* Si dangling bond backed by two C and one N near the nitrided SiO2/4H-SiC(11-20) interface, 0.6 Å into the 4H-SiC from interface 2, total charge 0, reaction: Si• + H2O → Si-OH + H: HISS (remark: one path at one site in one model; the bonds that change differ from those named; an end point may not be fully relaxed; not checked against measurements) reverse barrier 0.96 eV
* amorphous In-Ga-Zn-O (In:Ga:Zn = 2:2:1), Zn atom (bonded to 4 O; 2.32 Å from the defect) at interstitial H (charge +1; as a hydroxyl; nearest metals Zn at 2.3 Å, In at 2.5 Å, Zn at 2.6 Å, In at 2.6 Å and In at 2.8 Å): HSE06 on r2SCAN geometries (remark: such values missed their lab check; a learned potential made the glass) ⁶⁷Zn NMR quadrupolar coupling parameter C_Q 17.1 MHz
* gas-phase formation of NbClF4 and SiH2ClF from NbF5 and SiH2Cl2 via ligand exchange: ωB97X-D3(BJ) length of the new niobium–chlorine bond in the first reaction product 2.25 Å, MBO of the newly formed Nb–Cl bond in product 1 1.12, Hirshfeld charge of Nb in the first product 1.06 e, Si-F distance (new bond, second product) 1.59 Å, BO_Mayer(Si–F) of the new bond in product 2 1.11, Hirshfeld charge at the Si center of the second product 0.44 e
* the reaction CH3CH2OH* → CH3CH2O* + H* on Ru(0001) precovered with 1.3 PhEt per nm², 1.59 nm² cell, PhEt: ethylbenzene: rev-vdW-DF2 (remark: this method missed its lab check on clean surfaces' barriers; any barrier to entering the layer is left out) transition-state level on the energy profile, with the gas-phase reactant as zero -0.02 eV
* Mo(110)-(2×1)-O (θ = 1/2, 3-fold hollow sites), Mo atom (bonded to 6 C) of intact adsorbed Mo(CO)6, 0.89 nm⁻² coverage: RPBE ΔSCF on r2SCAN+rVV10 geometries (remark: not checked against measurements; at best metastable, as a reacted form is lower; less sure for a transition metal in a compound) Mo 3d5/2 binding energy plus the adsorbate-free surface's work function minus the 3d5/2 binding energy of Mo bonded to 6 C in gaseous molybdenum hexacarbonyl -1.86 eV
* low-density a-InGaZnO4 (ρ = 5.24 g/cm³), O atom (bonded to 2 In, 1 Ga and 1 Zn at 1.88 to 2.21 Å), undefected host, quenched structure no. 3: r2SCAN with semicore states (remark: such values missed their lab check; a learned potential made the glass) nuclear quadrupole coupling constant C_Q of ¹⁷O 2.88 MHz
* gas-phase dissociative electron attachment e⁻ + In(OEt) → In⁻ + OEt: B2GP-PLYP-D3(BJ)//ωB97X-D3(BJ) (remark: not checked against measurements; an atom's spin-orbit lowering may be too small; a structure keeps a stray imaginary mode) thermodynamic energy threshold E_thr at 0 K 3.25 eV
* charge-compensated Al/Gd co-doped polar orthorhombic ZrO2 (Pca2_1) with Al on 3.12% and Gd on 3.12% of cation sites and vacancies on 1.56% of O sites, cell and ions relaxed to zero stress, single Zr30AlGdO63 SQS cell, single-domain state, 1 along the long axis, 3 along P measured from the fluorite phase: GGA-PBEsol (remark: not checked against measurements) piezoelectric stress coefficient e33 -1.59 C/m², piezoelectric stress coefficient e31 -1.56 C/m², piezoelectric stress coefficient e32 -1.70 C/m², piezoelectric stress coefficient e15 -0.19 C/m², piezoelectric stress coefficient e24 0.86 C/m²
* layer of (100)-oriented o-Hf0.5Zr0.5O2 with an amorphous SiO2 underlayer, O vacancy (charge +2; 2.1 Å into the amorphous SiO2 from the interface; nearest its centre are Si at 2.1 Å, Si at 2.1 Å and O at 2.2 Å) in a stack: PBEsol on HSE06 geometries (remark: atoms' shifts narrowly missed their lab check; one small model of the interface; the alloy is an ordered stand-in; includes a wider rearrangement of the stack) defect-induced O 1s XPS binding energy shift in the initial-state approximation, averaged over 2 atoms located 4.1 Å from the center of the defect 0.40 eV, defect-induced initial-state Zr 3d CLS of a single atom at 4.2 Å from the centre of the defect -0.32 eV, defect-induced initial-state Hf 4f CLS of a single atom at 4.3 Å from the centre of the defect 0.22 eV, defect-induced initial-state O 1s CLS of a single atom at 4.3 Å from the centre of the defect 0.95 eV
* reaction Cu(P(CH3)3)* → Cu* + P(CH3)3* on Al-terminated θ-CuAl2(001) precovered with 10.9 Al per nm², lateral cell area: 1.46 nm²: optB88-vdW//rev-vdW-DF2 (remark: the same calculation in rev-vdW-DF2 missed its lab check on clean surfaces' barriers) activation energy from the adsorbed reactant 0.70 eV, Ea of the reverse step, with the products adsorbed apart as the reference 0.58 eV, transition-state destabilization relative to the clean surface, both energies referenced to the gas (positive = less stable) -0.45 eV
* diamond cubic Si, tin-vacancy complex (VSi–SnSi), minimum-energy geometry along the jump path: HSE (remark: the same calculation in r2SCAN missed its lab check) algebraically smallest eigenvalue of Pij, the elastic dipole tensor, in the -1 charge state with EF at the valence-band edge (positive if the crystal expands) -20.5 eV, intermediate principal value of the force dipole tensor (elastic dipole, positive for dilation of the crystal) in the -1 charge state, EF at the valence band top -3.0 eV, elastic dipole tensor, max. principal value (q = -1, EF at VBM, > 0 for expansion) 2.2 eV
* Pbcn ZrO2 (011) slab in vacuum (7 cation layers), indexing cell: 5.0 × 5.6 × 5.2 Å, adsorbates: none: HSE06 on r2SCAN+rVV10 geometries (remark: not checked against measurements; the Pbcn crystal isn't quite a minimum; the film left that phase as it relaxed, and what it became depends on the search) surface excess energy per unit area relative to the parent crystal, averaged over both sides 1.530 J/m², excess energy over the monoclinic bulk crystal (space group P21/c) 636.4 meV per cation, abs(E_vac(top face) − E_vac(bottom face)) 0.00 eV